{"formula": "Bi2Si2O7", "sg": "C2/m, no. 12", "case": "(110) face, 16.7 Å film", "xc": "HSE06", "average nearest-neighbor distance [Å]": 1.735, "geometric slab thickness excluding atomic radii [Å]": 15.12, "closest atom–atom distance [Å]": 1.587}
{"formula": "Ru3Ni", "sg": "P-6m2", "case": "(11-20) surface, 6.7 Å film", "xc": "HISS", "work function Φ [eV]": 4.42}
{"formula": "CdSbI", "sg": "P21/m", "case": "sheet, 1 layer", "xc": "rVV10", "remark": "doubtful: the gap is so narrow that the bands may be inverted", "harmonic average of the effective mass of holes over crystal directions [m0]": 0.165}
{"formula": "W2IrPt", "sg": "P4/mmm, no. 123", "case": "(110) face, 7.7 Å film", "xc": "r2SCAN+rVV10+SOC", "work function Φ [eV]": 4.88}
{"formula": "MoTe2", "case": "ultrathin sheet", "xc": "HSE06", "IP [eV]": 5.27}
{"formula": "Co3CuSn6", "sg": "P3m1, no. 156", "xc": "MACE-MPA-0 (machine-learned potential)", "GH [GPa]": 38.02, "E_Hill [GPa]": 100.2, "frequency of the highest optical mode at Γ in the computed cell [cm⁻¹]": 195.9, "energy of mixing ΔE_mix (reference states: Cu2Sn3 and Co2Sn3, both in space group P63/mmc) [meV/atom]": -14.79, "Poisson's ratio (Hill)": 0.318, "polycrystalline longitudinal sound velocity [km/s]": 4.163}
{"formula": "Ni3V2O8", "sg": "Cmce, no. 64", "case": "Li-for-vanadium substitution, 1 in 4", "xc": "r2SCAN", "lattice constant a [Å]": 5.733, "b-axis length [Å]": 11.39, "c-axis length [Å]": 8.223, "average distance from the dopant site to its 4 nearest neighbors [Å]": 1.983, "lattice volume change on a per-atom basis [%]": -2.004}
{"formula": "Ba3PdO4", "sg": "I4/mmm, no. 139", "xc": "WC", "mean atomic volume [Å³/atom]": 17.8}
{"formula": "Ta3Mo5", "sg": "Im-3m, no. 229", "case": "neutral Ta on the Mo site (next to 8 Mo), 32-atom cell, Mo-rich", "xc": "HSE06", "remark": "doubtful: it includes the strain energy of another functional's geometry", "defect formation enthalpy ΔHf [eV]": 0.06}
{"formula": "NbNi2Sn", "sg": "Fm-3m", "case": "In substituting for Sn, 1 in 8", "xc": "WC", "density of states N(E) averaged over approximately EF ± 0.4 eV [states/eV per atom]": 0.675}
{"formula": "ordered AlP0.75As0.25", "sg": "P-4m2, no. 115", "case": "Si-for-Al substitution (next to 4 P), 1 in 16", "xc": "PBEsol", "energy of substitution [eV]": 1.49}
{"formula": "Hf2IrCo2", "case": "(100) surface slab, about 10 Å thick (on the ordered crystal's own axes), with Ni for the outermost Co", "xc": "PBEsol+DMFT", "largest local d moment surviving at long times in the paramagnet [Bohr magnetons]": 0.164, "max. d-shell μ_inst [Bohr magnetons]": 1.402, "mass enhancement m*/m": 1.233}
{"formula": "Ta3W2Mo", "sg": "Pm, no. 6", "case": "neutral Mo vacancy, 36-atom cell, from the pure elements", "xc": "PET-OMat-S (machine-learned potential)", "defect formation enthalpy ΔHf [eV]": 3.91}
{"formula": "CaRuSn", "sg": "P4/nmm, no. 129", "case": "(100) face, 9.0 Å film", "xc": "PBEsol", "work function Φ [eV]": 3.67}
{"formula": "Mn6Rh5Pd", "sg": "Cmmm, no. 65", "xc": "HSE06", "total magnetic moment per atom [μ_B/atom]": 2.37}
{"formula": "ordered WSe1.5Te0.5", "sg": "P2/m, no. 10", "xc": "LDA", "remark": "doubtful: it includes the strain energy of another functional's geometry", "formation energy [eV atom⁻¹]": -0.46}